surface reaction TiCpCl3(ads) + AlH2(ads) → TiCpCl2(ads) + AlH2Cl(ads) on Al-terminated γ-TiAl(110)
functional: harmonic transition-state theory on RPBE//rev-vdW-DF2
remark: may include the slab's own magnetism
log10 of the forward rate constant in s⁻¹ (200 °C, per site at unit coverages): 7.0
log10 of the forward rate constant in s⁻¹ (300 °C, per site at unit coverages): 8.0
log10 of the forward rate constant in s⁻¹ (400 °C, per site at unit coverages): 8.7